Calculated properties

Mg2B (P-3m1)
functional: G0W0@r2SCAN
G0W0 quasiparticle lifetime of electrons 2 eV above the Fermi level: 7.7 fs
λ_IMFP of electrons at an energy of 2 eV (G0W0): 8.4 nm
λ_IMFP of electrons at an energy of 5 eV (G0W0): 1.9 nm
hot-hole lifetime at 2 eV (G0W0): 6.7 fs
G0W0 hole inelastic mean free path at 2 eV: 6.1 nm

Pd4Ge (P-1)
functional: G0W0@r2SCAN
G0W0 quasiparticle lifetime of electrons 2 eV above the Fermi level: 8.7 fs
λ_IMFP of electrons at an energy of 2 eV (G0W0): 6.5 nm
λ_IMFP of electrons at an energy of 5 eV (G0W0): 1.6 nm
hot-hole lifetime at 2 eV (G0W0): 3.2 fs
G0W0 hole inelastic mean free path at 2 eV: 0.5 nm

La4C5Cl2 (C2/m)
functional: G0W0@r2SCAN
G0W0 quasiparticle lifetime of electrons 2 eV above the Fermi level: 8.0 fs
λ_IMFP of electrons at an energy of 2 eV (G0W0): 0.4 nm
λ_IMFP of electrons at an energy of 5 eV (G0W0): 0.2 nm
hot-hole lifetime at 2 eV (G0W0): 2.0 fs
G0W0 hole inelastic mean free path at 2 eV: 0.5 nm

Sc4HfN4 (R-3m)
functional: G0W0@r2SCAN
G0W0 quasiparticle lifetime of electrons 2 eV above the Fermi level: 3.6 fs
λ_IMFP of electrons at an energy of 2 eV (G0W0): 1.4 nm
λ_IMFP of electrons at an energy of 5 eV (G0W0): 0.3 nm
hot-hole lifetime at 2 eV (G0W0): 2.7 fs
G0W0 hole inelastic mean free path at 2 eV: 0.54 nm

FePd2 (I4_1/amd), start: r²SCAN
functional: G0W0@r2SCAN
G0W0 quasiparticle lifetime of electrons 2 eV above the Fermi level: 2.0 fs
λ_IMFP of electrons at an energy of 2 eV (G0W0): 1.2 nm
hot-hole lifetime at 2 eV (G0W0): 4.9 fs
G0W0 hole inelastic mean free path at 2 eV: 0.9 nm
λ_IMFP of electrons at an energy of 5 eV (G0W0): 1.4 nm
ratio of majority-spin to minority-spin electron inelastic mean free paths at 2 eV (G0W0): 28.7

MgBi2 (C2/m)
functional: G0W0@r2SCAN
G0W0 quasiparticle lifetime of electrons 2 eV above the Fermi level: 8.6 fs
λ_IMFP of electrons at an energy of 2 eV (G0W0): 6.6 nm
λ_IMFP of electrons at an energy of 5 eV (G0W0): 1.68 nm
hot-hole lifetime at 2 eV (G0W0): 6.0 fs
G0W0 hole inelastic mean free path at 2 eV: 4.5 nm

CsPt2Bi2 (C2/m)
functional: G0W0@r2SCAN
G0W0 quasiparticle lifetime of electrons 2 eV above the Fermi level: 5.3 fs
λ_IMFP of electrons at an energy of 2 eV (G0W0): 2.8 nm
λ_IMFP of electrons at an energy of 5 eV (G0W0): 1.58 nm
hot-hole lifetime at 2 eV (G0W0): 7.4 fs
G0W0 hole inelastic mean free path at 2 eV: 1.7 nm

Ti3C2N (Immm)
functional: G0W0@r2SCAN
G0W0 quasiparticle lifetime of electrons 2 eV above the Fermi level: 9.1 fs
λ_IMFP of electrons at an energy of 2 eV (G0W0): 3.0 nm
λ_IMFP of electrons at an energy of 5 eV (G0W0): 1.01 nm
hot-hole lifetime at 2 eV (G0W0): 16.4 fs
G0W0 hole inelastic mean free path at 2 eV: 9.7 nm

TiV2N (P4/nmm)
functional: G0W0@r2SCAN
G0W0 quasiparticle lifetime of electrons 2 eV above the Fermi level: 5.3 fs
λ_IMFP of electrons at an energy of 2 eV (G0W0): 0.9 nm
λ_IMFP of electrons at an energy of 5 eV (G0W0): 0.33 nm
hot-hole lifetime at 2 eV (G0W0): 3.8 fs
G0W0 hole inelastic mean free path at 2 eV: 0.7 nm

MnP-type zirconium monotelluride
functional: G0W0@r2SCAN
G0W0 quasiparticle lifetime of electrons 2 eV above the Fermi level: 5.0 fs
λ_IMFP of electrons at an energy of 2 eV (G0W0): 1.4 nm
λ_IMFP of electrons at an energy of 5 eV (G0W0): 0.6 nm
hot-hole lifetime at 2 eV (G0W0): 6.4 fs
G0W0 hole inelastic mean free path at 2 eV: 2.91 nm

B2 HfRu
functional: G0W0@r2SCAN
G0W0 quasiparticle lifetime of electrons 2 eV above the Fermi level: 11.5 fs
λ_IMFP of electrons at an energy of 2 eV (G0W0): 5.3 nm
λ_IMFP of electrons at an energy of 5 eV (G0W0): 1.35 nm
hot-hole lifetime at 2 eV (G0W0): 20.1 fs
G0W0 hole inelastic mean free path at 2 eV: 8.4 nm

TaIr4Al3 (P4/mmm), start: r²SCAN
functional: G0W0@r2SCAN
G0W0 quasiparticle lifetime of electrons 2 eV above the Fermi level: 5.7 fs
λ_IMFP of electrons at an energy of 2 eV (G0W0): 2.5 nm
hot-hole lifetime at 2 eV (G0W0): 9.5 fs
G0W0 hole inelastic mean free path at 2 eV: 4.5 nm
λ_IMFP of electrons at an energy of 5 eV (G0W0): 1.9 nm